First-principles data

At the r2SCAN level, In$_{8}$GaBi$_{2}$ in Immm shows a modulus of the bismuth nuclear quadrupole coupling e²Qq/h of 197 MHz and a maximum bismuth nuclear quadrupole resonance (NQR) frequency of 30.3 MHz.
At the r2SCAN level, NiPdAl$_{2}$ in P4/mmm shows a mean Ni Bader volume of 18.2 Å^3, a mean Pd Bader volume of 21.0 Å^3 and a mean Al Bader volume of 6.3 Å^3.
At the r2SCAN+U level, MgV$_{2}$O$_{4}$ in P$\bar{1}$ shows a V 3d orbital occupancy per atom of 3.1, an occupied V 3d band centre relative to the VBM of -2.57 eV, an O 2p orbital occupancy per atom of 5.1 and an occupied O 2p band centre relative to the VBM of -4.53 eV.
At the r2SCAN+U shifted to the HSE06 gap level, Ni$_{2}$Fe$_{3}$V(PO$_{4}$)$_{6}$ in R3 shows a calculated onset–gap separation (E$_{onset}$ − E$_{gap}$) of 0.13 eV, a threshold energy for direct absorption of 10 per micrometer of 2.88 eV, an absorption coefficient at 589 nm from direct transitions of 0.00 per μm and a maximum theoretical PV efficiency for a 0.5-micrometer-thick absorber (direct absorption only) of 8.5 %.
At the r2SCAN level, RhPt$_{6}$Cu in C2/m shows a total magnetic moment per atom of 0.28 μB per atom.
According to r2SCAN, KBa2P5O15 in Pc has an enthalpy of formation of -2.67 eV per atom.
At the r2SCAN level, SrYCuSeS$_{2}$ in Cmcm shows a shortest Cu–S bond length of 2.31 Å, a shortest Cu–Se bond length of 2.48 Å, a shortest Y–S bond length of 2.75 Å and a shortest Sr–S bond length of 3.07 Å.
According to r2SCAN, Zr$_{4}$As$_{3}$P in R$\bar{3}$m has an avg. Bader charge (Zr) of 1.69 e, an avg. Bader charge (As) of -1.63 e and an avg. Bader charge (P) of -1.86 e.
According to r2SCAN, Zr$_{4}$Ir$_{3}$ in R$\bar{3}$m has a bare Drude plasma energy of 4.42 eV, a lowest-energy plasmon of 13.24 eV, a solar absorptivity of the opaque material of 46 %, a daylight transmission at 10 nm thickness of 28 %, an energy width ΔE of the hyperbolic window of 0.00 eV and a mean ε2 over 800–2500 nm (interband only, no Drude term) of 26.
At the HSE06 level, HfNbO4 in P2_1/c, #14 shows a maximum magnitude of the atomic-sphere moment μ(Nb) of 0.48 Bohr magnetons.
At the r2SCAN level, ScMg14In in P4/mmm shows a ρλ along the worst axis of 13.4 ×10⁻¹⁶ Ω m².
At the r2SCAN level, Nb$_{7}$Ga$_{3}$ in C2/m shows a reflectivity at 450 nm of 55 %, a reflectivity at 550 nm of 57 %, a reflectivity at 633 nm of 59 % and a reflectivity at 650 nm of 60 %.
According to r2SCAN, RbLi2AsS4 in I-42m, #121 has a shortest As–S bond length of 2.18 Å, a shortest Li–S bond length of 2.58 Å and a shortest Rb–S bond length of 3.21 Å.
At the r2SCAN+U+rVV10 level, FrFe$_{2}$Br$_{8}$ in C2/m shows a density of states at the Fermi energy of 0.12 per eV per atom.
At the r2SCAN level, Ba$_{6}$Ag$_{5}$Au in Cmmm shows a Ba 5p orbital occupancy per atom of 6.0, a centre of gravity of the occupied Ba 5p states with respect to the Fermi energy of -14.39 eV, an Ag 4d orbital occupancy per atom of 9.9, a centre of gravity of the occupied Ag 4d states with respect to the Fermi energy of -4.91 eV, an Au 5d orbital occupancy per atom of 9.9 and a centre of gravity of the occupied Au 5d states with respect to the Fermi energy of -4.48 eV.
According to r2SCAN, Fe$_{6}$Zn$_{2}$C in P4/mmm has a Fe 3d orbital occupancy per atom of 6.8, a centre of gravity of the occupied Fe 3d states with respect to the Fermi energy of -2.79 eV, a Zn 3d orbital occupancy per atom of 9.9, a centre of gravity of the occupied Zn 3d states with respect to the Fermi energy of -7.54 eV, a C 2p orbital occupancy per atom of 3.6 and a centre of gravity of the occupied C 2p states with respect to the Fermi energy of -5.53 eV.